Calculated properties

formula; system; theory; remark; potential energy U, with U = 0 for the slab at rest and the projectile infinitely far away [eV]
clean Cu(111) surface; one impact of a neutral 25 eV H atom, incident along the normal, aimed at a point 0.1 Å from the highest Cu atom, on a line that passes 0.10 Å from Cu at the top and 1.36 Å from Cu 2.1 Å below the top, slab at 0 K, at the moment of the greatest force on the projectile; PBEsol on r²SCAN geometries; "not checked against measurements; the pseudopotentials make the closest collision's repulsion too high; one trajectory, not a mean; leaves out the loss to the electrons, which may be larger"; 24.28